Within r2SCAN, NaTlF4 in #141 is found to have a calculated band gap Eg of 2.7 eV. Within r2SCAN, RuIr2 in #194 is found to have a calculated band gap Eg of 0.0 eV.